Computed values

PBEsol gives Rb2MgZn2Se4 (C2/m) an average volume per atom of 26 Å^3/atom.
r2SCAN predicts that HfCo$_4$Zn$_8$ (No. 12) has a cell length a of 9.768 Å, a unit-cell parameter b of 8.480 Å and a unit-cell parameter c of 4.849 Å.
HSE06 gives a neutral As vacancy (site 2 of 3) in In3Ga4As7 (R3) (28-atom cell) a calculated width of the largest electronic gap close to E$_F$ of 1.045 eV and a calculated E$_{LUMO}$ − E$_{HOMO}$ of 0.000 eV.
PET-OMat-S (machine-learned potential) predicts that BeAg2SnTe2S2 (C2) has a bulk modulus B$_0$ of 43 GPa.